Calculated properties

r2SCAN+rVV10//rev-vdW-DF2 gives the bond-breaking step MoCl4* → MoCl3* + chlorine adatom on molybdenum (321) with a preadsorbed NH density of 12.6 nm⁻² (simulation cell of 1.11 nm² in the surface plane) (remark: the same calculation in rev-vdW-DF2 missed its lab check on clean surfaces' barriers; it may split as it lands) an ETS − EIS, with the adsorbed reactant as initial state of 1.15 eV.